surface reaction CH4* → CH3* + H* on aluminum-terminated D023-ZrAl3(110); harmonic transition-state theory on r²SCAN+rVV10//rev-vdW-DF2 (remark: the same calculation in rev-vdW-DF2 missed its lab check on barriers); log₁₀ of the forward rate constant k_f (s⁻¹) at 200 °C: -2.7; log₁₀ of the forward rate constant k_f (s⁻¹) at 300 °C: -0.4; log₁₀ of the forward rate constant k_f (s⁻¹) at 400 °C: 1.3; log10 k_b (s⁻¹ per site, unit coverages) at 300 °C: 1.8; common logarithm of the reaction probability per molecule striking the surface from the gas at 300 °C: -11.8
reaction SiH3CH3* → CH3* + SiH3* on Si-terminated MnP-type RhSi(011) (axes b < a < c) precovered with 4.4 PF3 per nm², in-plane cell area 1.58 nm²; harmonic transition-state theory on rev-vdW-DF2 (remark: this method missed its lab check on clean surfaces' barriers; only an estimate, as no saddle converged); log₁₀ of the forward rate constant k_f (s⁻¹) at 200 °C: -11.2; log₁₀ of the forward rate constant k_f (s⁻¹) at 300 °C: -7.2; log₁₀ of the forward rate constant k_f (s⁻¹) at 400 °C: -4.4; log10 k_b (s⁻¹ per site, unit coverages) at 300 °C: -7.2; log10 of the reactive sticking probability at 300 °C, assuming no blocking by the layer: -20.1
surface step Al(CH3)2Cl* + NiCl2* → Al(CH3)2Cl2* + NiCl* on the aluminum-terminated (10-11) face of Ni2Al3; harmonic transition-state theory on rev-vdW-DF2 (remark: this method missed its lab check on barriers; a lower path, on which other bonds change too, may exist); log10 of the forward rate constant in site⁻¹ s⁻¹ at 200 °C and unit coverages: 3.7; log10 of the forward rate constant in site⁻¹ s⁻¹ at 300 °C and unit coverages: 5.3; log10 of the forward rate constant in site⁻¹ s⁻¹ at 400 °C and unit coverages: 6.5; log10 k_b (s⁻¹ per site, unit coverages) at 300 °C: 5.3
reaction Rh(C2H4)2(acac)* → Rh(CH3C(O)CHC(CH2)O)(C2H4)2* + H* on Rh(111) precovered with 5.1 C2H5 per nm², 1.57 nm² cell, acac: acetylacetonate; harmonic transition-state theory on rev-vdW-DF2 (remark: this method missed its lab check on clean surfaces' barriers; the barrier may be too high, as the path starts above the reactants' lowest state; may be too fast, as any rise to the separated fragments isn't counted); log₁₀ of the forward rate constant k_f (s⁻¹) at 200 °C: -2.0; log₁₀ of the forward rate constant k_f (s⁻¹) at 300 °C: 0.4; log₁₀ of the forward rate constant k_f (s⁻¹) at 400 °C: 2.1; log10 of the reactive sticking probability at 300 °C, assuming no blocking by the layer: -11.8
reaction Mo(N(CH3)2)4* → Mo(CH3NCH2)(N(CH3)2)3* + H* on Mo(321) precovered with 10.8 H per nm², in-plane cell area 1.67 nm²; harmonic transition-state theory on optB88-vdW//rev-vdW-DF2 (remark: the same calculation in rev-vdW-DF2 missed its lab check on clean surfaces' barriers; the barrier may be too low, as DFT didn't follow the whole path; may be too fast, as any rise to the separated fragments isn't counted); log₁₀ of the forward rate constant k_f (s⁻¹) at 200 °C: 7.7; log₁₀ of the forward rate constant k_f (s⁻¹) at 300 °C: 8.5; log₁₀ of the forward rate constant k_f (s⁻¹) at 400 °C: 9.1; log10 of the reactive sticking probability at 300 °C, assuming no blocking by the layer: 0.0
reaction Rh(acac)3* → Rh(acac)2* + acac* on Al/Rh-terminated RhAl(110), acac: acetylacetonate; harmonic transition-state theory on rev-vdW-DF2 (remark: this method missed its lab check on barriers; the barrier may be far too high, as the path may not begin at the reactant's lowest pose; DFT didn't follow the whole path); log₁₀ of the forward rate constant k_f (s⁻¹) at 200 °C: 2.8; log₁₀ of the forward rate constant k_f (s⁻¹) at 300 °C: 4.8; log₁₀ of the forward rate constant k_f (s⁻¹) at 400 °C: 6.3
dissociation of adsorbed CH4 into adsorbed CH3 and H on the Cl-covered, Si-terminated NbSi2(10-12) surface (3.9 Cl nm⁻²), in-plane cell area 1.53 nm²; harmonic transition-state theory on r²SCAN+rVV10//rev-vdW-DF2 (remark: the same calculation in rev-vdW-DF2 missed its lab check on clean surfaces' barriers); log₁₀ of the forward rate constant k_f (s⁻¹) at 200 °C: -4.9; log₁₀ of the forward rate constant k_f (s⁻¹) at 300 °C: -2.4; log₁₀ of the forward rate constant k_f (s⁻¹) at 400 °C: -0.6; log10 k_b (s⁻¹ per site, unit coverages) at 300 °C: -2.0; log10 of the reactive sticking probability at 300 °C, assuming no blocking by the layer: -13.7
1,5-cyclooctadiene ligand loss from PtO(cod)* on Pt(111), leaving PtO* and cod* on the surface, cod: 1,5-cyclooctadiene; harmonic transition-state theory on rev-vdW-DF2 (remark: this method missed its lab check on barriers; a much lower path may exist; DFT didn't follow the whole path); log₁₀ of the forward rate constant k_f (s⁻¹) at 200 °C: -5.7; log₁₀ of the forward rate constant k_f (s⁻¹) at 300 °C: -2.5; log₁₀ of the forward rate constant k_f (s⁻¹) at 400 °C: -0.2; log10 k_b (s⁻¹ per site, unit coverages) at 300 °C: 2.1
the reaction CF2C(O)O* → CFC(O)O* + F* on Ir(100); harmonic transition-state theory on optB88-vdW//rev-vdW-DF2 (remark: the same calculation in rev-vdW-DF2 missed its lab check on barriers); log₁₀ of the forward rate constant k_f (s⁻¹) at 200 °C: 7.9; log₁₀ of the forward rate constant k_f (s⁻¹) at 300 °C: 9.0; log₁₀ of the forward rate constant k_f (s⁻¹) at 400 °C: 9.7; log10 k_b (s⁻¹ per site, unit coverages) at 300 °C: 2.7
dissociation step *Al(CH3)2Cl → *Al(CH3)Cl + *CH3 on the (110) facet of RuAl terminated by both Al and Ru; harmonic transition-state theory on rev-vdW-DF2 (remark: this method missed its lab check on barriers; it probably has a faster way to split); log₁₀ of the forward rate constant k_f (s⁻¹) at 200 °C: 11.9; log₁₀ of the forward rate constant k_f (s⁻¹) at 300 °C: 12.0; log₁₀ of the forward rate constant k_f (s⁻¹) at 400 °C: 12.1; log10 k_b (s⁻¹ per site, unit coverages) at 300 °C: 9.6; common logarithm of the reaction probability per molecule striking the surface from the gas at 300 °C: 0.0
reaction Ru(hfac)2(CO)2* → Ru(hfac)2(CO)* + CO* on Ru(0001) precovered with 12.6 Si per nm², 1.59 nm² cell, hfac: hexafluoroacetylacetonate; harmonic transition-state theory on RPBE//rev-vdW-DF2 (remark: an adsorbed state may be short-lived; the layer has a lower arrangement that the search missed; the surface itself rearranges; the search may have missed a lower arrangement of the layer; may be too fast, as any rise to the separated fragments isn't counted; the reactant is unbound in this method, so this means little); log₁₀ of the forward rate constant k_f (s⁻¹) at 200 °C: -1.2; log₁₀ of the forward rate constant k_f (s⁻¹) at 300 °C: 1.2; log₁₀ of the forward rate constant k_f (s⁻¹) at 400 °C: 2.9
elementary step NiCl2* → NiCl* + Cl* on NiAl(110) (Al/Ni termination, CH3 precoverage 7.5 nm⁻²), in-plane cell area 0.94 nm²; harmonic transition-state theory on optB88-vdW//rev-vdW-DF2 (remark: the same calculation in rev-vdW-DF2 missed its lab check on clean surfaces' barriers; the layer rearranges into a higher form than its reference, and a lower one may exist; the layer has a lower arrangement that the search missed; the saddle has no imaginary mode on a rigid slab; the barrier may be too low, as DFT didn't follow the whole path); log₁₀ of the forward rate constant k_f (s⁻¹) at 200 °C: 6.3; log₁₀ of the forward rate constant k_f (s⁻¹) at 300 °C: 7.4; log₁₀ of the forward rate constant k_f (s⁻¹) at 400 °C: 8.2
decomposition of SiCl3CH3* into SiCl2CH3* and Cl* over Si/Ti-terminated TiSi2(131) in the C54 phase (lattice constants ordered a < b < c); harmonic transition-state theory on RPBE//rev-vdW-DF2; log₁₀ of the forward rate constant k_f (s⁻¹) at 200 °C: 8.1; log₁₀ of the forward rate constant k_f (s⁻¹) at 300 °C: 8.8; log₁₀ of the forward rate constant k_f (s⁻¹) at 400 °C: 9.4; log10 k_b (s⁻¹ per site, unit coverages) at 300 °C: -7.3; common logarithm of the reaction probability per molecule striking the surface from the gas at 300 °C: -8.1
dissociation of adsorbed SiH3CH3 into adsorbed CH3 and SiH3 on the Si-terminated (112) surface of tetragonal MoSi2 carrying 12.1 O atoms per nm², in-plane cell area 1.24 nm²; harmonic transition-state theory on RPBE//rev-vdW-DF2 (remark: the surface itself rearranges; the layer has a lower arrangement that the search missed; may include a further rebuilding of the surface; only an estimate, as no saddle converged); log₁₀ of the forward rate constant k_f (s⁻¹) at 200 °C: -8.4; log₁₀ of the forward rate constant k_f (s⁻¹) at 300 °C: -5.1; log₁₀ of the forward rate constant k_f (s⁻¹) at 400 °C: -2.8
reaction Al(CH3CH(CH2)CH3)2(Me-amd)* → Al(CH3CH(CH2)CH3)2* + Me-amd* on Al/Cu-terminated θ-CuAl2(101), Me-amd: N,N'-dimethylacetamidinate; harmonic transition-state theory on optB88-vdW//rev-vdW-DF2 (remark: the same calculation in rev-vdW-DF2 missed its lab check on barriers); log₁₀ of the forward rate constant k_f (s⁻¹) at 200 °C: 10.9; log₁₀ of the forward rate constant k_f (s⁻¹) at 300 °C: 11.4; log₁₀ of the forward rate constant k_f (s⁻¹) at 400 °C: 11.7; log10 k_b (s⁻¹ per site, unit coverages) at 300 °C: 10.9; common logarithm of the reaction probability per molecule striking the surface from the gas at 300 °C: 0.0
reaction Hf(CH3O)(MeCp)2(CH3)* + H* → Hf(MeCp)2(CH3)* + CH3OH* on Hf/N-terminated HfN(100); harmonic transition-state theory on r²SCAN+rVV10//rev-vdW-DF2 (remark: the same calculation in rev-vdW-DF2 missed its lab check on barriers; the barrier may be far too high, as the path may not begin at the reactant's lowest pose); log10 of the forward rate constant in site⁻¹ s⁻¹ at 200 °C and unit coverages: -20.3; log10 of the forward rate constant in site⁻¹ s⁻¹ at 300 °C and unit coverages: -14.6; log10 of the forward rate constant in site⁻¹ s⁻¹ at 400 °C and unit coverages: -10.6; log10 k_b (s⁻¹ per site, unit coverages) at 300 °C: 3.7